First-principles data

Q: What does BEEF-vdW on rescaled rev-vdW-DF2 geometries give for Ge_Mo in the outermost atomic layer of Mo(110) (remark: the same calculation in rev-vdW-DF2 missed its lab check on pure metals)?
A: The substitution energy (Ge taken from solid Ge, Mo returned to solid Mo) is -1.49 eV and the segregation energy (from the like site 4.4 Å deep, negative if this site is favored) is -1.58 eV.

Q: What does RPBE on rescaled rev-vdW-DF2 geometries give for one F atom filling a single Al vacancy 2.2 Å beneath the Al/Ir-terminated (110) facet of IrAl (remark: the same calculation in rev-vdW-DF2 missed its lab check on pure metals; metastable, as the impurity lies over 1 eV lower away from the site)?
A: The substitution energy (F taken from gaseous HF minus ½ H2, Al returned to solid Al) is 6.16 eV and the segregation energy (from the like site 4.4 Å deep, negative if this site is favored) is 0.08 eV.

Q: What does RPBE on rescaled rev-vdW-DF2 geometries give for Cu replacing one Rh atom at a depth of 0.8 Å in Si-terminated RhSi(011) (MnP structure) (axis convention b < a < c) (remark: the same calculation in rev-vdW-DF2 missed its lab check on pure metals)?
A: The substitution energy (Cu taken from solid Cu, Rh returned to solid Rh) is 1.22 eV and the segregation energy (from the like site 3.3 Å deep, negative if this site is favored) is -0.25 eV.

Q: What does RPBE on rescaled rev-vdW-DF2 geometries give for substitutional Pt at a top-layer Si site of the Si-terminated NiSi$_2$(111) surface (remark: the same calculation in rev-vdW-DF2 missed its lab check on pure metals)?
A: The substitution energy (Pt taken from solid Pt, Si returned to solid Si) is 0.45 eV and the segregation energy (from the like site 4.6 Å deep, negative if this site is favored) is 1.09 eV.

Task: estimate the BEEF-vdW on rescaled rev-vdW-DF2 geometries result for Mo in place of one Pd atom 3.9 Å below the Pd(100) surface (remark: the same calculation in rev-vdW-DF2 missed its lab check on pure metals).
Answer: substitution energy (Mo taken from solid Mo, Pd returned to solid Pd) -1.07 eV

Task: estimate the BEEF-vdW on rescaled rev-vdW-DF2 geometries result for Al-terminated θ-CuAl$_2$(001) with one Cu atom 1.0 Å below the surface replaced by Ag (remark: the same calculation in rev-vdW-DF2 missed its lab check on pure metals).
Answer: substitution energy (Ag taken from solid Ag, Cu returned to solid Cu) 0.55 eV and segregation energy (from the like site 3.5 Å deep, negative if this site is favored) -0.39 eV

Q: What does rev-vdW-DF2 give for Al in place of one Nb atom 4.1 Å below the Si-terminated NbSi2(10-12) surface (remark: this method missed its lab check on pure metals)?
A: The substitution energy (Al taken from solid Al, Nb returned to solid Nb) is 3.04 eV.

Task: estimate the r2SCAN+rVV10 on rescaled rev-vdW-DF2 geometries result for one As atom replacing one Si atom 3.1 Å under the Si-terminated (111) face of TiSi$_2$ in the C54 structure (crystal axes a, b, c in order of increasing length) (remark: the same calculation in rev-vdW-DF2 missed its lab check on pure metals; the clean surface is partly reconstructed).
Answer: substitution energy (As taken from gaseous AsH3 minus 3/2 H2, Si returned to solid Si) -0.52 eV and segregation energy (from the like site 4.4 Å deep, negative if this site is favored) 0.05 eV

Task: estimate the RPBE on rescaled rev-vdW-DF2 geometries result for Ti in place of one Ta atom 2.2 Å below the Ta(110) surface (remark: the same calculation in rev-vdW-DF2 missed its lab check on pure metals).
Answer: substitution energy (Ti taken from solid Ti, Ta returned to solid Ta) 0.13 eV and segregation energy (from the like site 4.6 Å deep, negative if this site is favored) -0.03 eV

Q: What does r2SCAN+rVV10 on rescaled rev-vdW-DF2 geometries give for As_Pt in the outermost atomic layer of Pt(111) (remark: the same calculation in rev-vdW-DF2 missed its lab check on pure metals)?
A: The substitution energy (As taken from gaseous AsH3 minus 3/2 H2, Pt returned to solid Pt) is -1.52 eV and the segregation energy (from the like site 4.6 Å deep, negative if this site is favored) is -0.89 eV.

Task: estimate the rev-vdW-DF2 result for the O_Rh defect 2.3 Å beneath the Al/Rh-terminated (110) surface of RhAl (relaxed O position: off-site) (remark: this method missed its lab check on pure metals; metastable, as the impurity lies over 1 eV lower away from the site).
Answer: substitution energy (O taken from gaseous H2O minus H2, Rh returned to solid Rh) 2.24 eV

Task: estimate the BEEF-vdW on rescaled rev-vdW-DF2 geometries result for substitutional As at a site 5.4 Å below the Cu(100) surface (remark: the same calculation in rev-vdW-DF2 missed its lab check on pure metals).
Answer: substitution energy (As taken from gaseous AsH3 minus 3/2 H2, Cu returned to solid Cu) -0.51 eV